Computed values

[GGA-PBEsol] H segregated to the Σ75 (3 -4 0)/(2 -11 10) asymmetric grain boundary (52.2°) in fcc Rh, lowest arrangement found, 3.69 solute atoms per nm² (remark: not checked against measurements): segregation energy from its most stable site in bulk Rh (negative if bound) (mean per solute atom) = -0.34 eV